We ran r2SCAN meta-GGA on nitrogen substituting for oxygen in amorphous gallium zinc oxide with Ga:Zn = 1:2 (at the oxygen site bound to gallium at 1.89 and 1.95 Å and to zinc at 2.09 and 2.15 Å prior to defect formation) (remark: a learned potential made the glass; not checked against measurements, and a related check on crystals missed; the RPA puts such levels lower in energy; one site in one model; may include the glass's own relaxation) and found that its Ec − ε(+/−) is 0.63 eV. We ran HISS on H_i defect in amorphous In-W oxide, cation ratio In:W = 5:1 (independent structural model 5 with 165 atoms) (remark: a learned potential made the glass; not checked against measurements) and found that its (+1/-1) transition level below the conduction band minimum (most stable site for each charge state, hydride only for charge -1) is -0.27 eV and its Ec − E(+1/-1), lowest-energy site for each charge state is 0.08 eV. We ran HISS on H_i defect in amorphous In-Ti oxide, cation ratio In:Ti = 5:1 (site-averaged value) (remark: a learned potential made the glass; not checked against measurements; single trapped electrons weren't searched, and may be lower in hybrids; some of its traps are shallow in r2SCAN, and may ionise in a larger cell) and found that its Ec − ε(+/−) is -0.33 eV and its position of the +1/-1 charge-state transition below the conduction band bottom, once each charge state has taken any downhill hop is -0.34 eV. We ran DD-RSH-CAM on O_Te in trigonal tellurium (remark: an unsure finite-size correction; a charge may not be stable; spin-orbit coupling matters here, and is left out; this method missed its lab check) and found that its Ec − ε(0/2−) is 0.05 eV. We ran HSE06 (relaxed in HSE06) on O_i defect in amorphous In-Ga oxide, cation ratio In:Ga = 3:1 (at a site where it rests at charge 0 as a peroxide ion, with O bonded to In at 2.16 Å, In at 2.25 Å, In at 2.45 Å, and O bonded to Ga at 2.01 Å, In at 2.10 Å) (remark: a learned potential made the glass; not checked against measurements, and a related check on crystals missed; the RPA puts such levels lower in energy; one site in one model) and found that its Ec − ε(0/2−) is 0.65 eV. When amorphous Ga-Zn-O (Ga:Zn = 1:1) containing one interstitial O2 molecule (sites beside voids, averaged) is calculated with r2SCAN meta-GGA (remark: a learned potential made the glass; not checked against measurements, and a related check on crystals missed), the Ec − ε(0/2−) is 0.68 eV, the Ec − ε(0/−) is 0.71 eV and the Ec − ε(−/2−) is 0.66 eV. When an interstitial O2 molecule in amorphous Ga-Zn oxide (Ga:Zn = 5:1) (at a site beside a void where it rests at charge 0 as a triplet O2 molecule, with O bonded to no metal, and O bonded to no metal) is calculated with HISS (remark: a learned potential made the glass; not checked against measurements, and a related check on crystals missed; one site in one model), the Ec − ε(0/2−) is 1.62 eV, the Ec − ε(0/−) is 1.95 eV and the Ec − ε(−/2−) is 1.29 eV. We ran HSE06 hybrid DFT on Ru_i in quartz-type germanium dioxide (remark: a lower state may be missing; less sure for a partly filled d or f shell; a charge may not be stable; the host's gap may be too narrow; this method missed its lab check) and found that its Ec − ε(+/0) is 1.85 eV. We ran DD-PBE0 on O_i defect in amorphous In-Zn oxide, cation ratio In:Zn = 5:1 (site hosting a peroxide anion at net defect charge 0, cation–O distances 1.95 Å (Zn) and 2.36 Å (In) for one atom, 2.12 Å (Zn) and 2.15 Å (In) for the other) (remark: a learned potential made the glass; not checked against measurements, and a related check on crystals missed; a single hole may be bound too weakly; one site in one model; includes a lasting rearrangement of the glass) and found that its Ec − ε(0/−) is 0.17 eV and its ε(0/−) − Ev is 2.37 eV. We ran HSE06 (relaxed in HSE06) on O_i defect in amorphous In-Zn oxide, cation ratio In:Zn = 1:3 (site where the defect resides as a peroxide in charge state 0, first O coordinated by Zn (1.94, 2.08, 2.15 Å), second O by Zn (1.99, 2.14, 2.29 Å)) (remark: a learned potential made the glass; not checked against measurements, and a related check on crystals missed; the RPA puts such levels lower in energy; one site in one model; includes a lasting rearrangement of the glass) and found that its Ec − ε(0/2−) is 0.58 eV. We ran HSE06 (relaxed in HSE06) on H_i defect in amorphous In-Ge oxide, cation ratio In:Ge = 5:1 (sample-averaged value) (remark: a learned potential made the glass; not checked against measurements; the RPA puts such levels lower in energy; some of its traps are shallow in r2SCAN, and may ionise in a larger cell) and found that its Ec − E(+1/-1), lowest-energy site for each charge state is -0.74 eV. When As on Pb's site in tetragonal PbTiO3 (P4mm) is calculated with DD-RSH-CAM (remark: a lower state may be missing; a charge may not be stable; this method missed its lab check), the Ec − ε(0/−) is 0.04 eV.